First-principles data

In3Ti5 [Cmmm] by HSE12s => density of states within about 0.4 eV of the Fermi energy 0.768 states/eV per atom
Cu2LaF6 [C2/m] by WC => density of states within about 0.2 eV of the Fermi energy 0.336 states/eV per atom, spin polarisation in the vicinity of the Fermi level -100 %, highest spin moment of any atom 0.403 Bohr magnetons
(100) InPd3 surface [Pmmn], 6.9 Å thick film by mBEEF => work function 4.76 eV
(110) ordered Cs0.5Rb0.5Au surface [Amm2], 12.1 Å thick film by DFT-PBEsol => ionisation energy 2.83 eV
PdPtLa2, slab model of the (11-20) surface, ≈8-Å-thick layer, film plane {110} in the underlying cubic frame, outermost La exchanged for Gd by DFT-r2SCAN => calculated band gap 0.00 eV
PtCo3La2As4 [P-4m2], neutral arsenic-site vacancy (V_As) (site 3 of 3), supercell size: 30 atoms by PBEsol+DMFT => long-time d-shell moment in the paramagnet (maximum over sites) 1.125 Bohr magnetons, instantaneous d-shell moment (maximum over sites) 1.696 Bohr magnetons
Be4NaAs3 [R-3m] by DFT-r2SCAN => a 3.779 Å, lattice constant c 31.07 Å
(110) InFrO2 surface [I-42d], 11.2 Å thick film by DFT-r2SCAN => calculated minimum direct band gap 1.778 eV
(110) MoYRa2O6 surface [Fm-3m], 6.0 Å thick film by DFT-HSE06 => density of states within about 0.2 eV of the Fermi energy 0.507 states/eV per atom
Ca3Ir2Zn3 [Cmcm], (001) surface, 7.4 Å film by DFT (LDA) => work function 3.53 eV
Sr3CaN2H2 [R-3m] by DFT-HSE06 => calculated band gap 2.09 eV
(0001) gallium(III) phosphide surface [R-3m], 6.4 Å thick film by PBEsol+D3 (remark: doubtful: it includes the strain energy of another functional's geometry) => surface energy 1.38 J/m² [experimental value: GaP (F-43m): surface energy = 0.94 J/m² ((110) face, fracture energy, fracture experiments)]
(11-20) GaCuPdLa surface [R3m], 8.7 Å thick film by HSE12s => density of states within about 0.2 eV of the Fermi energy 0.592 states/eV per atom
ThOPo [P4/nmm], polonium-site arsenic (As_Po), 1-in-8 replacement by DFT-HSE06 => calculated width of the largest electronic gap close to E_F 0.501 eV, calculated occupied-unoccupied gap 0.000 eV
Cu2CdSiS3Se [Cm] by DFT-HSE06 => cell volume per atom 20.2 A^3/atom
In9Ag2Sr3 [C2/m] by EV93 => density of states within about 0.4 eV of the Fermi energy 0.293 states/eV per atom
(010) Sn4NiLa2 surface [Amm2], 9.0 Å thick film by DFT-HSE06 => work function 3.90 eV
W4Nb5 [I4/mmm], niobium-site hafnium (Hf_Nb) (8-fold site), 1-in-15 replacement by DFT-PBEsol => density of states within about 0.4 eV of the Fermi energy 0.814 states/eV per atom
Ni3Mg2As [R-3m] by DFT-r2SCAN => density of states within about 0.4 eV of the Fermi energy 0.474 states/eV per atom
NbMo2 [I4/mmm], (110) surface, 6.7 Å film by HISS => work function 4.74 eV
(100) Pd3Se surface [Cmcm], 3.8 Å thick film by TM => density of states within about 0.2 eV of the Fermi energy 0.900 states/eV per atom
In8N2As4BiSb [Cm] by BEEF-vdW (remark: doubtful: it includes the strain energy of another functional's geometry) => ΔH_mix relative to In4NAs2Sb (P3m1) and In4NAs2Bi (P3m1) 0.779 meV atom⁻¹
VHf6Sb2 [P31m], neutral hafnium-site vacancy (v_Hf) (14-fold site), supercell size: 27 atoms by DFT-r2SCAN => density of states within about 0.4 eV of the Fermi energy 0.701 states/eV per atom
NiLaCa2Ba [P4/mmm], neutral barium-site vacancy (V_Ba), 30 atoms per supercell, pure elements as reference by r2SCAN+rVV10 => defect formation energy 1.07 eV
MoZrTi2C4 [R3m] by HISS => density of states within about 0.4 eV of the Fermi energy 0.173 states/eV per atom
BiBa7Sb2O2 [I4/mmm], neutral oxygen-site vacancy (V_O), supercell size: 24 atoms by optPBE-vdW => density of states within about 0.4 eV of the Fermi energy 0.721 states/eV per atom
Al2InP3 [Cc] by WC => conduction-band effective mass 0.33 m0
Ag3Rb3As2 [R-3m] by OFR2 (remark: doubtful) => hole effective mass m_h* harmonically averaged over directions 0.754 m0
TiW3 [Fm-3m], (110) surface, 4.4 Å film by r2SCAN+SOC => calculated band gap 0.00 eV
(010) RhTaP surface [Pnma], 7.5 Å thick film by DFT-r2SCAN => surface energy 2.24 J/m²
YLi2RbCl6 [R-3], neutral lithium self-interstitial (Li_i), supercell size: 40 atoms by DFT-PBEsol => calculated width of the largest electronic gap close to E_F 5.199 eV, calculated occupied-unoccupied gap 0.000 eV
Au2ZnGa2 [P63/mmc], Ag substituting for Au, 1 in 12 by DFT-HSE06 => ΔE_sub 0.76 eV